| formula | case | functional | remark | Ga 2p BE(defective) − BE(pristine), initial state only, 2-atom mean for the lower-valued of 2 kinds of site at 2.7 Å from the defect centre [eV] | initial-state Ga 2p core-level binding energy shift relative to the pristine crystal, averaged over 2 atoms at 2.7 Å from the defect center (higher value of 2 inequivalent site types at that distance) [eV] | Ga 2p BE(defective) − BE(pristine), initial state only, 2-atom mean for the lower-valued of 2 kinds of site at 4.2 Å from the defect centre [eV] | initial-state Ga 2p core-level binding energy shift relative to the pristine crystal for an atom 4.2 Å from the defect center (higher value of 2 inequivalent site types at that distance) [eV] | ΔEB(Ga 2p) relative to the perfect crystal (initial state, mean of 2 atoms 4.5 Å from the defect centre) [eV] |
|---|---|---|---|---|---|---|---|---|
| hexagonal GaN | silicon-lithium pair (Si_Ga–Li_Ga), charge state -1 | r2SCAN meta-GGA | such values missed their lab check, which had only other elements | -0.44 | -0.37 | -0.67 | -0.03 | -0.65 |